compound; symmetry; system; theory; remark; result
Ga4AlPAs4; Cm, #8; neutral aluminum antisite on the gallium site (site 2 of 4), 30-atom supercell, elemental reference states; PET-OMat-S (machine-learned potential); -; E_f -0.3 eV
body-centered cubic molybdenum; -; substitutional platinum atom, 1 out of 32; PBEsol; -; density of electronic states g(E) within roughly 0.4 eV on either side of the Fermi level 0.698 states/eV per atom
CuGaSTe; R3m, #160; neutral copper antisite on the gallium site, 28-atom supercell, elemental reference states; SevenNet-0 (machine-learned potential); -; E_f 0.6 eV
BiSbTe3; R-3m, #166; -; r2SCAN+D3(BJ); doubtful: it includes the strain energy of another functional's geometry; formation energy per atom -0.2 eV per atom
Ti4W2NbMoSi8; Amm2, #38; -; vdW-DF-C09; -; V/N 15 Å^3/atom
SnGeSSe; Pmc21; (110) surface, 8.8 Å film; PET-OMat-S (machine-learned potential); -; surface energy 0.2 J/m2
GaBP2; P-4m2, #115; substitutional tin impurity at the gallium site, 1 out of 8; RPBE; doubtful: it includes the strain energy of another functional's geometry; substitution energy 2.0 eV
Na4SeSO8; F222; -; MACE-MPA-0 (machine-learned potential); -; V/N 14 Å^3/atom
Ba2TeS5; Cmm2, #35; -; PBEsol; doubtful: the cell and its end members may not have kept one structure; BaTe3–BaS3 mixing energy (P-421m endmembers as reference) -15.16 meV per atom
alpha-PbO2-type germanium dioxide; Pbcn, #60; neutral interstitial oxygen, 24-atom simulation cell; PBEsol; -; maximum displacement of a host atom from its unrelaxed position 0.477 Å
TaNb3PN3; Pm, #6; -; PBEsol; -; "density of electronic states g(E) within roughly 0.4 eV on either side of the Fermi level 0.153 states/eV per atom; TaNb3N4–TaNb3P4 mixing energy (Pmm2 endmembers as reference) 214.7 meV per atom"
NiCu3 (11-20); R-3m, #166; 7.5 Å thick film; r2SCAN; -; "density of electronic states g(E) within roughly 0.2 eV on either side of the Fermi level 0.478 states/eV per atom; spin polarization P close to the Fermi level -19.39 %; maximum local spin moment 0.623 μB"
PdPtTe2; R3m, #160; substitutional arsenic impurity at the tellurium site (next to 3 Pt), doped with 7.14% arsenic; rev-vdW-DF2; -; density of electronic states g(E) within roughly 0.4 eV on either side of the Fermi level 0.491 states/eV per atom
PdNi; -; slab model of the (100) surface, approximately 13 Å thick, {111} in cubic notation; PBE; -; "density of electronic states g(E) within roughly 0.2 eV on either side of the Fermi level 1.539 states/eV per atom; spin polarization P close to the Fermi level -77.98 %; maximum local spin moment 0.893 μB"
CsMnSb; P4/nmm, #129; neutral interstitial boron atom, 24-atom supercell, elemental reference states; PBEsol; -; E_f 1.4 eV
Sn2Si3Ge5; I-4m2, #119; substitutional antimony impurity at the silicon site (site 2 of 2), 1 out of 9; PBEsol; -; "lattice constant a 4.118 Å; lattice parameter c 29.03 Å; average of the 4 shortest interatomic distances from the doping site 2.670 Å; atomic volume change ΔΩ/Ω0 2.419 %"
W2MoS4Se2; Cm; sheet, 1 layer; r2SCAN+D3(BJ); -; ionisation energy 5.8 eV
CoWP (001); Pnma, #62; 13.4 Å thick film; r2SCAN+rVV10; -; density of electronic states g(E) within roughly 0.2 eV on either side of the Fermi level 0.597 states/eV per atom
CoFe; -; slab model of the (010) surface, thickness ≈ 8 Å, indexed as {110} in the underlying cubic cell, Al substituted for the outermost Fe; PBEsol; -; "mean distance to the closest neighbouring atom 2.379 Å; vertical distance between the top and bottom atoms 6.317 Å; distance from a substituted site to the nearest host atom in the film 2.428 Å"
Al3GaN4; P-43m, #215; -; WC; doubtful: it includes the strain energy of another functional's geometry; AlN–GaN mixing energy (F-43m endmembers as reference) 0.065 meV per atom
CsCdBr3 (cesium cadmium bromide); P6_3/mmc, #194; (10-10) surface plane, 19.8 Å thick film; revTPSS; -; electron affinity χ 2.5 eV
Ca2NH (calcium nitride hydride); P-3m1, #164; (10-10) surface plane, 15.0 Å thick film; PET-OMat-S+D3(BJ) (machine-learned potential); -; surface energy 0.9 J/m2
ZrGeSb; P4/nmm; neutral Zr interstitial, 24-atom cell; LDA; -; density of electronic states g(E) within roughly 0.4 eV on either side of the Fermi level 0.300 states/eV per atom
Ta2CuAl; Pmmm, #47; neutral tantalum antisite on the copper site, 32-atom simulation cell; PBEsol; -; density of electronic states g(E) within roughly 0.4 eV on either side of the Fermi level 0.572 states/eV per atom